{"formula": "amorphous Ga2O3", "case": "Ga atom (bonded to 4 O at 1.82 to 1.87 Å) (the lower in coupling of 2 such), defect-free, quenched sample 5", "xc": "r2SCAN meta-GGA", "remark": "such values missed their lab check; a learned potential made the glass", "C_Q(⁷¹Ga) [MHz]": 7.7, "quadrupolar asymmetry": 0.85}
{"formula": "amorphous In-Ga-Zn-O (In:Ga:Zn = 1:4:1)", "case": "Ga atom (bonded to 5 O at 1.82 to 2.09 Å), defect-free, quenched sample 4", "xc": "r2SCAN meta-GGA", "remark": "such values missed their lab check; a learned potential made the glass", "C_Q(⁷¹Ga) [MHz]": 19.5, "quadrupolar asymmetry": 0.40}
{"formula": "amorphous Ga-Zn oxide (Ga:Zn = 5:1)", "case": "Ga atom (bonded to 5 O; 3.52 Å from the defect) at an O vacancy holding one H (charge -1; as H on metal; the missing O was bonded to 2 Ga and 1 Zn; nearest metals Ga at 1.4 Å, Ga at 1.8 Å, Zn at 2.8 Å, Ga at 3.2 Å and Ga at 3.3 Å)", "xc": "HSE06 on r²SCAN geometries", "remark": "such values missed their lab check; a learned potential made the glass; metals trap two of the electrons", "C_Q(⁷¹Ga) [MHz]": -14.5}
{"formula": "amorphous oxide of Ga and Zn in the atomic ratio 2:1", "case": "Ga atom (bonded to 4 O; 3.80 Å from the defect) at an O vacancy holding one H (charge +1; as H on metal; the missing O was bonded to 2 Ga and 1 Zn; nearest metals Ga at 1.9 Å, Zn at 2.0 Å, Ga at 2.5 Å, Ga at 2.5 Å and Zn at 3.5 Å)", "xc": "HSE06 on r²SCAN geometries", "remark": "such values missed their lab check; a learned potential made the glass; includes a lasting rearrangement of the glass", "C_Q(⁷¹Ga) [MHz]": 20.1}
{"formula": "amorphous In-Ga oxide (In:Ga = 1:5)", "case": "Ga atom (bonded to 4 O; 3.12 Å from the defect) at an O vacancy with one H 4.1 Å away (charge +1; as H on metal; the missing O was bonded to 3 Ga; the metals nearest to the vacant site are Ga at 2.2 Å, Ga at 2.6 Å, Ga at 2.9 Å, Ga at 3.1 Å and Ga at 3.1 Å)", "xc": "HSE06 on r²SCAN geometries", "remark": "such values missed their lab check; a learned potential made the glass", "C_Q(⁷¹Ga) [MHz]": -17.7}
{"formula": "amorphous In-Ga oxide (In:Ga = 1:2)", "case": "Ga atom (bonded to 5 O; 2.36 Å from the defect) at an O vacancy holding two H (charge +2; as one H on metal and a hydroxyl; the missing O was bonded to 1 In and 2 Ga; nearest metals Ga at 1.9 Å, In at 2.2 Å, Ga at 2.5 Å, Ga at 2.8 Å and Ga at 3.6 Å)", "xc": "HSE06 on r²SCAN geometries", "remark": "such values missed their lab check; a learned potential made the glass", "C_Q(⁷¹Ga) [MHz]": 11.8}
{"formula": "amorphous In-Ga-Zn-O (In:Ga:Zn = 2:3:1)", "case": "Ga atom (bonded to 5 O; 3.77 Å from the defect) at interstitial H (charge -1; as H on metal; nearest metals Zn at 1.7 Å, Zn at 2.0 Å, In at 2.4 Å, In at 2.8 Å and Ga at 3.6 Å)", "xc": "LAK on r²SCAN geometries", "remark": "such values missed their lab check; a learned potential made the glass; usually not the lowest form at this charge; includes a lasting rearrangement of the glass", "C_Q(⁷¹Ga) [MHz]": -12.8}
{"formula": "amorphous In-Ga-Zn-O (In:Ga:Zn = 3:2:1)", "case": "Ga atom (bonded to 4 O; 3.72 Å from the defect) at interstitial H (charge +1; as a hydroxyl; nearest metals Zn at 2.4 Å, In at 2.5 Å, Zn at 2.5 Å, Ga at 2.6 Å and Zn at 2.7 Å)", "xc": "r2SCAN meta-GGA", "remark": "such values missed their lab check; a learned potential made the glass", "C_Q(⁷¹Ga) [MHz]": -18.9, "quadrupolar asymmetry": 0.36}